First-principles data

| formula | symmetry | method | remark | ΔE relative to the I-42d configuration [meV per atom] |
|---|---|---|---|---|
| CuGaS2 | Ama2 | LAK | doubtful: it includes the strain energy of another functional's geometry | 55.68 |
| zinc silicon phosphide | Ama2 | HSE | doubtful: it includes the strain energy of another functional's geometry | 77.06 |
| cadmium germanium arsenide | Aem2 | WC | doubtful: it includes the strain energy of another functional's geometry | 30.01 |
| copper indium diselenide | Amm2 | LAK | doubtful: it includes the strain energy of another functional's geometry | 70.15 |
| silver indium sulfide | Pmm2 | revTPSS | doubtful: it includes the strain energy of another functional's geometry | 9.536 |
| ordered Mg<sub>0.5</sub>Cd<sub>0.5</sub>Se | Pmn2<sub>1</sub> | GGA-PBE | doubtful: it includes the strain energy of another functional's geometry | -2.121 |
| silver gallium telluride | Pmn2<sub>1</sub> | PET-OMat-S (machine-learned potential) | - | 55.25 |